Crystal & Symmetry & Case & Functional & Remark & Result \\
\hline
aluminium nitride & P6$_3$mc, no. 186 & B4 structure, biaxial tension with ε$_{xx}$ = ε$_{yy}$ and σ$_{zz}$ = 0, z ⊥ (10-10) & DFT-r2SCAN & - & perpendicular strain ε$_⊥$ at an in-plane biaxial strain of 12% -5.8 %; perpendicular strain ε$_⊥$ at an in-plane biaxial strain of 14% -6.6 %; perpendicular strain ε$_⊥$ at an in-plane biaxial strain of 16% -7.7 %; perpendicular strain ε$_⊥$ at an in-plane biaxial strain of 18% -9.0 %; perpendicular strain ε$_⊥$ at an in-plane biaxial strain of 20% -12.0 % \\
O diffusion along the Σ9 (114)[1-10] symmetric tilt grain boundary in bcc Mo & - & - & DFT-r2SCAN & this method missed its lab check & energy change on segregation from the lowest-energy site in bulk Mo (negative if energetically favourable) -2.44 eV \\
reaction Ti(NH3)CpCl2* → Ti(HCl)(NH2)CpCl* on N/Ti-terminated TiN(100) & - & - & RPBE//rev-vdW-DF2 & only an estimate, as no saddle converged & activation energy (E$_a$) relative to the adsorbed reactant state 2.52 eV \\
CCHCHCC* → CHCHC* + C2* on Ru(10-15) & - & - & harmonic transition-state theory on r2SCAN+rVV10//rev-vdW-DF2 & the same calculation in rev-vdW-DF2 missed its lab check on barriers & log10 of the forward rate constant in s⁻¹ at 200 °C 3.5; log10 of the forward rate constant in s⁻¹ at 300 °C 5.2; log10 of the forward rate constant in s⁻¹ at 400 °C 6.5; log10 of the reverse rate constant in s⁻¹ at 300 °C, per site at unit coverages 1.1 \\
Si(100)-(2×1), with one H on each dimer atom & - & etch step (*Si)2(*SiH)SiH + MeOH(g) → (*Si)2(*SiH)Si(OCH3) + H2(g) (MeOH replacing H), 1.18 nm² cell & transition-state theory on ωB97M-V//r2SCAN+rVV10 with a CCSD(T) cluster correction & r2SCAN+rVV10 missed its lab check on barriers & log10(rate/s⁻¹) per free site, from the gas at 1 Torr and 25 °C -21.1; log10(rate/s⁻¹) per free site, from the gas at 1 Torr and 250 °C -11.4; log10(rate/s⁻¹) per free site, from the gas at 1 Torr and 600 °C -6.0; log10 of the first-order rate constant in s⁻¹ for reaction of the adsorbed reactant at 25 °C -15.6; log10 of the first-order rate constant in s⁻¹ for reaction of the adsorbed reactant at 250 °C -4.0; log10 of the first-order rate constant in s⁻¹ for reaction of the adsorbed reactant at 600 °C 2.2 \\
T-phase (P42/nmc) ZrO$_2$ (100) film with 8 layers of metal ions and vacuum on both sides & - & indexing cell: 3.6 × 3.6 × 5.2 Å, adsorbate: O (as peroxide), coverage per face: 3 O per 37 Å² cell & r2SCAN+rVV10 & not checked against measurements; it may have no barrier to the lower form; only metastable & mean interplanar spacing of cation planes 1 and 2 over both film surfaces, indexed from each surface inwards 1.899 Å; mean interplanar spacing of cation planes 2 and 3 over both film surfaces, indexed from each surface inwards 1.772 Å; mean interplanar spacing of cation planes 3 and 4 over both film surfaces, indexed from each surface inwards 1.800 Å; mean interplanar spacing of cation planes 4 and 5 over both film surfaces, indexed from each surface inwards 1.803 Å \\
low-density a-InGaZnO$_4$ (ρ = 5.24 g/cm³) & - & metal atom (of those within 4 Å) whose 1s level changes most at an O vacancy (charge +2) & HSE06 ΔSCF on r2SCAN geometries & not checked against measurements; a learned potential made the glass; some sites aren't minima in HSE06; some sites include a lasting rearrangement of the glass & site-to-site variation (1σ) in the In 3d core-level shift across the 5 sites where the atom in question is In 0.41 eV \\
step in which adsorbed NbBr$_5$ and adsorbed SiCl$_3$ react to give adsorbed NbBr$_4$ and adsorbed SiBrCl$_3$ on Si-terminated NbSi$_2$(10-12) & - & - & r2SCAN+rVV10//rev-vdW-DF2 & this method puts whole depositions too far uphill & reaction energy relative to isolated adsorbed species, without coadsorbate interactions 0.18 eV \\
amorphous Si$_2$N$_2$O substrate exposing 1.7 NH$_2$, 3.4 OH and 3.4 NH sites per square nanometer & - & reaction O-H* + HfCp(NMe2)3 → O-Hf(C5H5)(NMe2)2* + HNMe2 (HfCp(NMe2)3 = (cyclopentadienyl)tris(dimethylamido)hafnium), 1.18 nm² supercell & rev-vdW-DF2//r2SCAN+rVV10 & not checked against measurements; its edge-sharing tetrahedra may be unusually reactive; one patch of a glass that a learned potential made; the slab has a lower form & ΔE$_r$ for forming the adsorbed products from the non-interacting reactants -1.66 eV; ΔE$_{rxn}$ (separated reactants → separated products) -1.39 eV; byproduct desorption energy, E$_{des}$ 0.27 eV \\
SiF$_2$N(CH$_3$)$_2$* → SiFN(CH$_3$)$_2$* + F* on the Si-terminated NiSi$_2$(111) surface & - & - & RPBE//rev-vdW-DF2 & - & activation energy (E$_a$) relative to the adsorbed reactant state 0.78 eV \\
gas-phase dissociative electron attachment e⁻ + Hf(MeCp)Me → Hf(MeCp)⁻ + CH3 & - & - & r2SCAN-D4//ωB97X-D3(BJ) & not checked against measurements; a ground state's spin is unsure & 0 K thermochemical threshold energy 2.47 eV \\
O$_2$ adsorbate on a fluorinated anatase TiO$_2$(101) slab with 5.2 nm⁻² terminal F and 5.2 nm⁻² bridging F & - & molecular adsorbate, areal density 0.86 nm⁻² & r2SCAN+rVV10 & - & nearest nonbonded approach of adsorbate O to surface Ti 3.79 Å; largest O-O bond length change upon adsorption 0.000 Å \\
polar o-ZrO$_2$ co-doped with cation-site Gd (6.25%) and anion-site F (3.12%) & - & no applied stress, one SQS realization with cell contents Zr$_{30}$Gd$_2$O$_{62}$F$_2$ & DFT-HSE06 & not checked against measurements & Hill-averaged bulk modulus 201 GPa; G$_H$ 101 GPa \\
NiPr$_2$ elimination from gaseous SiH$_2$(NiPr$_2$)⁺ yielding SiH$_2$⁺ & - & - & ωB97M-V//ωB97X-D3(BJ) & not checked against measurements & E$_{diss}$ at 0 K 5.93 eV \\
a-In–Ga–Zn–O with cation ratio In:Ga:Zn = 4:2:3 & - & O atom (bonded to 2 In and 1 Zn at 1.92 to 2.12 Å), defect-free, melt-quenched sample 6 & DFT-r2SCAN & such values missed their lab check; a learned potential made the glass & C_Q (e²qQ/h) of ¹⁷O 5.37 MHz; EFG asymmetry parameter η 0.60 \\
surface reaction CHNH$_2$* → CNH$_2$* + H* on the Si-terminated PtSi(011) surface (axes b < a < c) & - & - & r2SCAN+rVV10//rev-vdW-DF2 & not checked against measurements; the surface itself rearranges & reaction energy relative to isolated adsorbed species, without coadsorbate interactions 0.29 eV \\
I in place of one Ti atom in the top plane of the Ti(0001) surface & - & I relaxes off the site & r2SCAN+rVV10 on rescaled rev-vdW-DF2 geometries & the same calculation in rev-vdW-DF2 missed its lab check on pure metals; magnetic, but relaxed without spin; metastable, as a structure with a displaced host atom lies lower; reference state: magnetic, but relaxed without spin & E$_{segr}$ from a like site at 4.5 Å depth to this site (negative if exothermic) -2.87 eV \\
interstitial H in amorphous In-Ga-Sn oxide (In:Ga:Sn = 4:1:1) & - & charge +1, as a hydroxyl whose O is bonded to Sn at 2.09 Å, In at 2.24 Å, with the next O 1.78 Å from H & DFT-r2SCAN & a learned potential made the glass; this method's wavenumbers just missed their lab check & harmonic ν(O-H) 3270 1/cm; O–H distance 0.991 Å; Bader charge on H 0.62 e \\
amorphous phase of ZrSiO$_4$ & - & reaction Si-O + H2O → Si-OH + H-O of one molecule with one Si-O bond, at one 1.67 Å bond picked for a low transition state, with the attacked Si bonded to 4 O, and the leaving O to 1 Si and 2 Zr at angles of 98° and 105° to the bond, before the molecule comes & r2SCAN+rVV10 & a learned potential made the glass & Bader effective charge of the Si being attacked 3.22 e; atoms-in-molecules (AIM) net charge of the leaving oxygen -1.48 e \\
polar orthorhombic HfO$_2$ (space group 29) with cation-site Mn at 9.38% and compensating O vacancies on 4.69% of the O sublattice & - & zero stress, single Hf$_{29}$Mn$_3$O$_{61}$ SQS cell, homogeneous polarization switching with polar and spacer layers interchanged & r2SCAN+rVV10 & the polar phase is strongly distorted & saddle-point volume per cation site 33.30 Å^3; calculated E$_{gap}$ (at the transition state) 2.15 eV \\
CF$_2$ on θ-TaN(0001) carrying a complete NH overlayer in the lattice sites of the next N layer & - & molecular adsorbate, areal density 1.12 nm⁻² & r2SCAN+rVV10 & an idealized termination; at best metastable, as a reacted form is lower in r2SCAN+rVV10; a bond of the surface opens & net QTAIM charge of the adsorbate 0.76 e; ΔWF on adsorption -0.08 eV \\
Rh(Me-amd)(CO)2 adsorbed on Rh(111) & - & Me-amd: N,N'-dimethylacetamidinate & detailed balance with unit sticking on rev-vdW-DF2 & this method missed its lab check on binding energies & log10 of the desorption rate constant in s⁻¹ at 200 °C -17.2; log10 of the desorption rate constant in s⁻¹ at 300 °C -10.7; log10 of the desorption rate constant in s⁻¹ at 400 °C -6.1 \\
porous organosilicate glass (SiCOH) with a CH3:Si ratio of 2:3 (Si$_{27}$C$_{18}$O$_{45}$H$_{54}$ model) & - & one N2 molecule, single-cell bottleneck, center-to-nearest-atom distance 2.87 Å in the pristine glass, closest approach 2.90 Å between N and H & PBE0-D3(BJ) on r2SCAN+rVV10 geometries & not checked against measurements; the glass is a bond-switching model; a lower path may be missing; the top is approximate, as no saddle converged & activation energy for permeation, from the gas phase to the top of the easiest path through the glass -0.14 eV; diffusion energy barrier ΔE$_{diff}$ (top of the easiest pathway through the glass, with the lowest-energy site as zero) 0.05 eV \\
T-phase (P42/nmc) HfO$_2$ (101) film with 5 layers of metal ions and vacuum on both sides & - & H$_2$O adsorbed on both surfaces at 4 per 45 Å² each, indexed to lattice parameters 3.6, 3.6 and 5.2 Å & r2SCAN+rVV10 & not checked against measurements; it may have no barrier to the lower form; some molecules are loosely bound and turn easily; sensitive to the arrangement of H; only metastable & mean Bader charge on H$_2$O coordinated to 1 cation on the lower-vacuum-level side 0.01 e \\
4H-SiC & P63mc & vacancy of Si next to interstitial O, 4H polytype, charge -1, spin 1/2, on the hexagonal site of Si, about Cs symmetry, nucleus: C with 3 Si at 1.79 Å, 3.45 Å from the atom with the most spin & r2SCAN on HSE06 geometries & in a test radical the isotropic part was over 25% off the all-electron value & carbon-13 contact hyperfine coupling 43.3 MHz; dipolar part of the ¹³C hyperfine interaction, (A∥ − A$_{iso}$)/2 8.42 MHz \\
NiSi & Pnma & MnP-type structure, axes b < a < c, in tension along [100], other stresses relaxed & DFT-r2SCAN & this method missed its lab check; not well converged with the k-mesh, so an early peak may not be real & ideal strength to Young's modulus ratio 0.029 \\
the gas-phase dissociative electron attachment e⁻ + SiHCl2Br → SiHCl2 + Br⁻ & - & - & ωB97M-V//ωB97X-D3(BJ) & not checked against measurements & 0 K thermochemical threshold energy 0.73 eV \\
the gas-phase dissociative electron attachment e⁻ + APTES → CH3CH2OSi(CH2CH2)(OCH2CH3)2⁻ (rearranged) + CH2NH2 & - & parent molecule: (3-aminopropyl)triethoxysilane & ωB97M-V//ωB97X-D3(BJ) & not checked against measurements & 0 K thermochemical threshold energy 2.72 eV \\
wurtzite AlN with Y on 8.33% of the cation sites & - & (0001) film at -1% biaxial strain, one quasi-random Al44Y4N48 cell & DFT-PBEsol & the same calculation in HSE06 missed its lab check & calculated E$_{gap}$ (counting any defect levels) 3.56 eV \\
decomposition of surface-bound C$_2$H$_2$ to 2 surface-bound CH fragments on silicon/titanium-terminated Ti$_5$Si$_3$(0001) & - & - & harmonic transition-state theory on optB88-vdW//rev-vdW-DF2 & the same calculation in rev-vdW-DF2 missed its lab check on barriers; the saddle has no imaginary mode on a rigid slab; the program warned about an electronic state; the barrier may be too low, as DFT didn't follow the whole path & log10 of the reaction probability per gas-surface collision at 300 °C 0.0 \\
cubic indium monophosphide & F-43m, no. 216 & substitutional As on the In site, lowest-energy configuration for each charge state & DD-r2SCAN & - & one third of the trace of the isotropic elastic dipole tensor, Tr(P)/3, in the 0 charge state (positive if the defect expands the lattice) 0.3 eV \\
a-In–Ga–Zn–O with cation ratio In:Ga:Zn = 3:1:1 & - & In atom (neighbours O at 2.10, 2.12, 2.13, 2.20 and 2.23 Å; nearest metal Zn at 2.87 Å; 2.47 Å from the defect) at interstitial H (charge +1; as a hydroxyl; nearest metals In at 2.5 Å, Zn at 2.6 Å, In at 2.8 Å, In at 2.8 Å and Zn at 2.8 Å) & LAK on r2SCAN geometries & such values missed their lab check, which had only other elements; a learned potential made the glass; includes a lasting rearrangement of the glass & ¹¹⁵In NMR quadrupolar coupling parameter C_Q 309 MHz; EFG asymmetry parameter η 0.36 \\